DFT results

rev-vdW-DF2 predicts that SiFI3 on the Ni/Si-terminated (111) surface of NiSi (remark: this method missed its lab check on binding energies) has an adsorption Gibbs free energy ΔG_ads(T, p) at T = 200 °C and p = 10 Pa, harmonic approximation of 0.63 eV, an adsorption Gibbs free energy ΔG_ads(T, p) at T = 300 °C and p = 10 Pa, harmonic approximation of 0.90 eV and an adsorption Gibbs free energy ΔG_ads(T, p) at T = 400 °C and p = 10 Pa, harmonic approximation of 1.16 eV.

r2SCAN+rVV10//rev-vdW-DF2 predicts that AlHF2 adsorbed on Al/Ni-terminated NiAl(110) (remark: the same calculation in rev-vdW-DF2 missed its lab check on binding energies) has an adsorption Gibbs free energy ΔG_ads(T, p) at T = 200 °C and p = 10 Pa, harmonic approximation of -1.04 eV, an adsorption Gibbs free energy ΔG_ads(T, p) at T = 300 °C and p = 10 Pa, harmonic approximation of -0.78 eV and an adsorption Gibbs free energy ΔG_ads(T, p) at T = 400 °C and p = 10 Pa, harmonic approximation of -0.53 eV.

optB88-vdW//rev-vdW-DF2 gives SiF2/δ-Ni2Si(100) (Ni-terminated, axes b < a < c) (remark: the same calculation in rev-vdW-DF2 missed its lab check on binding energies) an adsorption Gibbs free energy ΔG_ads(T, p) at T = 200 °C and p = 10 Pa, harmonic approximation of -0.90 eV, an adsorption Gibbs free energy ΔG_ads(T, p) at T = 300 °C and p = 10 Pa, harmonic approximation of -0.65 eV and an adsorption Gibbs free energy ΔG_ads(T, p) at T = 400 °C and p = 10 Pa, harmonic approximation of -0.41 eV.

rev-vdW-DF2 predicts that Hacac adsorbed on Si-terminated CoSi2(111) (Hacac: acetylacetone (enol)) (remark: this method missed its lab check on binding energies) has an adsorption Gibbs free energy ΔG_ads(T, p) at T = 200 °C and p = 10 Pa, harmonic approximation of 0.60 eV, an adsorption Gibbs free energy ΔG_ads(T, p) at T = 300 °C and p = 10 Pa, harmonic approximation of 0.90 eV and an adsorption Gibbs free energy ΔG_ads(T, p) at T = 400 °C and p = 10 Pa, harmonic approximation of 1.20 eV.

r2SCAN+rVV10//rev-vdW-DF2 gives TiF4 on the N/Ti-terminated (100) surface of TiN (remark: the same calculation in rev-vdW-DF2 missed its lab check on binding energies) an adsorption Gibbs free energy ΔG_ads(T, p) at T = 200 °C and p = 10 Pa, harmonic approximation of -2.29 eV, an adsorption Gibbs free energy ΔG_ads(T, p) at T = 300 °C and p = 10 Pa, harmonic approximation of -2.02 eV and an adsorption Gibbs free energy ΔG_ads(T, p) at T = 400 °C and p = 10 Pa, harmonic approximation of -1.74 eV.

optB88-vdW//rev-vdW-DF2 gives HN(CH3)2 adsorbed on Mo(321) (remark: the same calculation in rev-vdW-DF2 missed its lab check on binding energies) an adsorption Gibbs free energy ΔG_ads(T, p) at T = 200 °C and p = 10 Pa, harmonic approximation of -0.22 eV, an adsorption Gibbs free energy ΔG_ads(T, p) at T = 300 °C and p = 10 Pa, harmonic approximation of 0.02 eV and an adsorption Gibbs free energy ΔG_ads(T, p) at T = 400 °C and p = 10 Pa, harmonic approximation of 0.26 eV.

RPBE//rev-vdW-DF2 gives Al(CH3)F2 adsorbed on Al-terminated Al3Ta(110) (remark: the same calculation in rev-vdW-DF2 missed its lab check on binding energies) an adsorption Gibbs free energy ΔG_ads(T, p) at T = 200 °C and p = 10 Pa, harmonic approximation of -0.10 eV, an adsorption Gibbs free energy ΔG_ads(T, p) at T = 300 °C and p = 10 Pa, harmonic approximation of 0.16 eV and an adsorption Gibbs free energy ΔG_ads(T, p) at T = 400 °C and p = 10 Pa, harmonic approximation of 0.42 eV.

rev-vdW-DF2 gives surface-bound SiH4 on silicon-terminated Mo5Si3(110) (remark: this method missed its lab check on binding energies; some starts fell apart, so it may be short-lived) an adsorption Gibbs free energy ΔG_ads(T, p) at T = 200 °C and p = 10 Pa, harmonic approximation of 0.01 eV, an adsorption Gibbs free energy ΔG_ads(T, p) at T = 300 °C and p = 10 Pa, harmonic approximation of 0.24 eV and an adsorption Gibbs free energy ΔG_ads(T, p) at T = 400 °C and p = 10 Pa, harmonic approximation of 0.47 eV.

rev-vdW-DF2 predicts that Al(N(CH3)2)2Cp adsorbed on Al/Sc-terminated Al3Sc(111) (remark: this method missed its lab check on binding energies) has an adsorption Gibbs free energy ΔG_ads(T, p) at T = 200 °C and p = 10 Pa, harmonic approximation of -0.53 eV, an adsorption Gibbs free energy ΔG_ads(T, p) at T = 300 °C and p = 10 Pa, harmonic approximation of -0.19 eV and an adsorption Gibbs free energy ΔG_ads(T, p) at T = 400 °C and p = 10 Pa, harmonic approximation of 0.13 eV.

r2SCAN+rVV10//rev-vdW-DF2 predicts that the NHNH adsorbate on W(110) (remark: the same calculation in rev-vdW-DF2 missed its lab check on binding energies) has an adsorption Gibbs free energy ΔG_ads(T, p) at T = 200 °C and p = 10 Pa, harmonic approximation of -2.93 eV, an adsorption Gibbs free energy ΔG_ads(T, p) at T = 300 °C and p = 10 Pa, harmonic approximation of -2.66 eV and an adsorption Gibbs free energy ΔG_ads(T, p) at T = 400 °C and p = 10 Pa, harmonic approximation of -2.40 eV.

optB88-vdW//rev-vdW-DF2 gives Al(CH3)I2 adsorbed on Al-terminated γ-TiAl(110) (remark: the same calculation in rev-vdW-DF2 missed its lab check on binding energies; some starts fell apart, so it may be short-lived) an adsorption Gibbs free energy ΔG_ads(T, p) at T = 200 °C and p = 10 Pa, harmonic approximation of -0.54 eV, an adsorption Gibbs free energy ΔG_ads(T, p) at T = 300 °C and p = 10 Pa, harmonic approximation of -0.26 eV and an adsorption Gibbs free energy ΔG_ads(T, p) at T = 400 °C and p = 10 Pa, harmonic approximation of 0.01 eV.

r2SCAN+rVV10//rev-vdW-DF2 predicts that C2H4 adsorbed on Si-terminated NbSi2(10-12) (remark: the same calculation in rev-vdW-DF2 missed its lab check on binding energies) has an adsorption Gibbs free energy ΔG_ads(T, p) at T = 200 °C and p = 10 Pa, harmonic approximation of -0.09 eV, an adsorption Gibbs free energy ΔG_ads(T, p) at T = 300 °C and p = 10 Pa, harmonic approximation of 0.17 eV and an adsorption Gibbs free energy ΔG_ads(T, p) at T = 400 °C and p = 10 Pa, harmonic approximation of 0.43 eV.